Simulation summary

Compound; Space group; Functional; Result
Na2ZrSe3; C2/m; r²SCAN; "elastic constant (C44) 23.6 GPa; elastic constant (C55) 23.5 GPa; elastic constant (C66) 29.9 GPa; elastic constant (C15) -3.5 GPa; elastic constant (C25) 5.8 GPa; elastic constant (C35) 0.9 GPa"
Cr2MnSe6; C2/m, #12; r²SCAN+rVV10; "elastic constant (C11) 51.7 GPa; elastic constant (C12) 34.1 GPa; elastic constant (C13) 34.3 GPa; elastic constant (C22) 105 GPa; elastic constant (C23) 27.7 GPa; elastic constant (C33) 92.1 GPa"
ErOsB2; Pnma; r²SCAN; "elastic constant (C11) 387 GPa; elastic constant (C12) 91.3 GPa; elastic constant (C13) 143 GPa; elastic constant (C22) 444 GPa; elastic constant (C23) 168 GPa; elastic constant (C33) 392 GPa"
InY2La5; Fmm2, #42; r²SCAN; "elastic constant (C11) 60.4 GPa; elastic constant (C12) 22.7 GPa; elastic constant (C13) 20.2 GPa; elastic constant (C22) 58.6 GPa; elastic constant (C23) 23.1 GPa; elastic constant (C33) 58.0 GPa"
Rh5LaAs2; Immm, #71; r²SCAN; "elastic constant (C44) 49.0 GPa; elastic constant (C55) 110 GPa; elastic constant (C66) 73.0 GPa"
C21H21OP; R3, #146; r²SCAN+rVV10; "elastic constant (C11) 19.0 GPa; elastic constant (C12) 6.6 GPa; elastic constant (C13) 9.4 GPa; elastic constant (C33) 14.8 GPa; elastic constant (C44) 3.8 GPa; elastic constant (C14) -2.4 GPa"
Ti3MnMg2S8; R-3m, #166; r²SCAN; "elastic constant (C11) 125 GPa; elastic constant (C12) 55.3 GPa; elastic constant (C13) 55.2 GPa; elastic constant (C33) 137 GPa; elastic constant (C44) 20.2 GPa; elastic constant (C14) 9.6 GPa"
Ba4Fe2S4I5; I4/m; r²SCAN+rVV10; elastic constant (C16) 2.3 GPa
AlZnCa; Imm2, #44; r²SCAN; "elastic constant (C44) 35.7 GPa; elastic constant (C55) 55.7 GPa; elastic constant (C66) 33.4 GPa"
ordered SnAs0.5P0.5; Amm2, #38; r²SCAN; "elastic constant (C11) 169 GPa; elastic constant (C12) 43.5 GPa; elastic constant (C13) 23.0 GPa; elastic constant (C22) 169 GPa; elastic constant (C23) 21.8 GPa; elastic constant (C33) 84.3 GPa"
Zn3PdSc4; P4/mmm, #123; r²SCAN; "elastic constant (C11) 132 GPa; elastic constant (C12) 71.2 GPa; elastic constant (C13) 69.8 GPa; elastic constant (C33) 125 GPa; elastic constant (C44) 63.4 GPa; elastic constant (C66) 68.0 GPa"
Ni5Co7; Pmm2, #25; r²SCAN; "elastic constant (C44) 149 GPa; elastic constant (C55) 143 GPa; elastic constant (C66) 45.9 GPa"
MoMgO4; P2/c, #13; r²SCAN; "elastic constant (C44) 32.2 GPa; elastic constant (C55) 32.0 GPa; elastic constant (C66) 69.9 GPa; elastic constant (C15) -1.3 GPa; elastic constant (C25) -1.5 GPa; elastic constant (C35) 19.9 GPa"
V2TaTi2B6; Cmmm, #65; r²SCAN; "elastic constant (C11) 625 GPa; elastic constant (C12) 78.5 GPa; elastic constant (C13) 138 GPa; elastic constant (C22) 580 GPa; elastic constant (C23) 135 GPa; elastic constant (C33) 494 GPa"
Sr2NdTaO6; P21/c; r²SCAN; "elastic constant (C44) 70.4 GPa; elastic constant (C55) 60.0 GPa; elastic constant (C66) 82.1 GPa; elastic constant (C15) -2.1 GPa; elastic constant (C25) 12.2 GPa; elastic constant (C35) -13.6 GPa"
Sn2Pd3Mg2; R3m, #160; r²SCAN; "elastic constant (C11) 161 GPa; elastic constant (C12) 88.3 GPa; elastic constant (C13) 64.6 GPa; elastic constant (C33) 171 GPa; elastic constant (C44) 36.1 GPa; elastic constant (C14) -13.8 GPa"
CaCu2S2; I41/amd; r²SCAN; "elastic constant (C11) 74.7 GPa; elastic constant (C12) 21.5 GPa; elastic constant (C13) 38.9 GPa; elastic constant (C33) 134 GPa; elastic constant (C44) 16.8 GPa; elastic constant (C66) 15.7 GPa"
Hg3TeSe2; Cc, #9; r²SCAN+rVV10; "elastic constant (C44) 11.1 GPa; elastic constant (C55) 10.8 GPa; elastic constant (C66) 15.5 GPa; elastic constant (C15) 6.2 GPa; elastic constant (C25) -5.9 GPa; elastic constant (C35) -0.3 GPa"
PdCu6Zn2; C2/m; r²SCAN; "elastic constant (C11) 217 GPa; elastic constant (C12) 140 GPa; elastic constant (C13) 103 GPa; elastic constant (C22) 186 GPa; elastic constant (C23) 137 GPa; elastic constant (C33) 223 GPa"
AgSrP2O7; P21/c, #14; r²SCAN; "elastic constant (C11) 112 GPa; elastic constant (C12) 48.3 GPa; elastic constant (C13) 45.7 GPa; elastic constant (C22) 119 GPa; elastic constant (C23) 29.6 GPa; elastic constant (C33) 101 GPa"
Sc6CrRu5; Cmmm; r²SCAN; "elastic constant (C11) 209 GPa; elastic constant (C12) 112 GPa; elastic constant (C13) 83.6 GPa; elastic constant (C22) 211 GPa; elastic constant (C23) 84.4 GPa; elastic constant (C33) 235 GPa"
Sn4Au6CaSr3; R-3m, #166; r²SCAN; "elastic constant (C11) 104 GPa; elastic constant (C12) 54.2 GPa; elastic constant (C13) 37.6 GPa; elastic constant (C33) 71.4 GPa; elastic constant (C44) 14.0 GPa; elastic constant (C14) 0.4 GPa"
MnRuIr4; Pmmm; r²SCAN; "elastic constant (C11) 626 GPa; elastic constant (C12) 199 GPa; elastic constant (C13) 118 GPa; elastic constant (C22) 505 GPa; elastic constant (C23) 214 GPa; elastic constant (C33) 573 GPa"
Pt2MgCaGe2; P-3m1, #164; r²SCAN; "elastic constant (C11) 203 GPa; elastic constant (C12) 104 GPa; elastic constant (C13) 52.7 GPa; elastic constant (C33) 100 GPa; elastic constant (C44) 28.9 GPa; elastic constant (C14) 8.9 GPa"